{"compound": "(101)-oriented alpha-cristobalite SiO2 with 4.9 Q3 Si-OH surface sites per nm²", "system": "band of the symmetric Hf-O stretch of O bonded to C and Hf (mixed with the O-C stretch of CH3 bonded to O; one mode per cell) at the reacting site before the step O-Hf(OMe)3* + H2O → O-Hf(OH)(OMe)2* + MeOH (earlier: Hf(OMe)4 monomer binds at O-H and loses OMe as MeOH), in-plane cell area of 1.6 nm²", "method": "PBEsol", "remark": "such values missed their lab check in r2SCAN+rVV10; less sure, as it couples to atoms that were held", "vibrational frequency in the harmonic approximation [cm^-1]": 500}
{"compound": "4H-SiC", "space_group": "P63mc", "system": "C on Si's site next to Mg on Si's site, 4H polytype, charge +1, Cs symmetry, local vibrational mode: the 3rd highest of 4, mostly of atoms other than the defect's C, in a phonon gap", "method": "r2SCAN", "remark": "its lab check passed, but had no case like this; the ground state's spin is unsure", "vibrational frequency in the harmonic approximation [cm^-1]": 679, "harmonic wavenumber ν̃ with the defect's carbon-12 atom replaced by carbon-13 [cm^-1]": 678}
{"compound": "zinc-blende GaAs", "space_group": "F-43m", "system": "Be(Ga)-N(As) pair, charge -1, C3v symmetry, local vibrational mode: the 3rd highest of 4", "method": "RPBE at r2SCAN's lattice", "ω_harm (64-site cell, 1 k-point) [cm^-1]": 379}
{"compound": "Si(110) covered with hydrogen except at the reacting site", "system": "band of the Si-C stretch of CH3 bonded to Si (one mode per cell) at the reacting site after the step Ga(CH3)3(g) → Ga(CH3)2* + CH3* (at two bonded surface atoms (bare Si and bare Si)), in-plane cell area of 1.3 nm²", "method": "r2SCAN+rVV10", "remark": "the product may have lower forms", "vibrational frequency in the harmonic approximation [cm^-1]": 679, "harmonic vibrational frequency upon H-to-D isotopic substitution [cm^-1]": 632}